| Compound | Space group | Case | Method | Remark | Result |
|---|---|---|---|---|---|
| CSi | #186 | Ge_Si at the Si core of the basal-plane 30° Shockley partial dislocation, 4H polytype, Burgers vector 1/3⟨1-100⟩, line along ⟨11-20⟩, glide plane (0001), core structure: glide set, with its core atoms paired along the line, one defect per 12.3 Å of line | r2SCAN | this method missed its lab check in Si | binding energy to the dislocation (positive = attractive) at a Fermi level 0.44 eV above the VBM 0.16 eV; binding energy to the dislocation (positive = attractive) at a Fermi level 2.44 eV above the VBM 0.16 eV |
| Ge | #227 | W substituting for Ge at the 90° Shockley partial, Burgers vector 1/6⟨112⟩, line along ⟨110⟩, glide plane (111), core structure: glide set, with the double-period reconstruction, one defect per 16.1 Å of line | r2SCAN | this method missed its lab check in Si | binding energy to the dislocation (positive = attractive) at a Fermi level 0.02 eV above the VBM 0.80 eV; binding energy to the dislocation (positive = attractive) at a Fermi level 0.24 eV above the VBM 0.99 eV |
| Si | #227 | interstitial manganese atom at a pure-edge Lomer dislocation, Burgers vector 1/2⟨110⟩, line along ⟨110⟩, glide plane (001), core structure: 5/7 ring, one defect per 15.4 Å of line | r2SCAN | this method missed its lab check; may be much too strong, as the cell's other dislocations add to the shear; the crystal between the cell's cores is strongly sheared | defect–dislocation binding energy at midgap EF, q = 0 at the core and q = +1 in the bulk, positive for attraction 0.58 eV; segregation energy to the dislocation for charge state +1, sign chosen so that positive means attraction 0.47 eV; segregation energy to the dislocation for charge state 0, sign chosen so that positive means attraction 0.67 eV |
| InP | F-43m | Si on In's site at the In core of the perfect 60° dislocation, Burgers vector 1/2⟨110⟩, line along ⟨110⟩, glide plane (111), core structure: glide set, with a 5/7 ring and a single period, one defect per 16.7 Å of line | HSE06 on r2SCAN geometries | the same calculation in r2SCAN missed its lab check in Si; includes the potential of a charged line, which depends on the cell | binding energy to the dislocation (positive = attractive) at a Fermi level 0.24 eV above the VBM 0.65 eV; binding energy to the dislocation (positive = attractive) at a Fermi level 1.2 eV above the VBM 0.81 eV |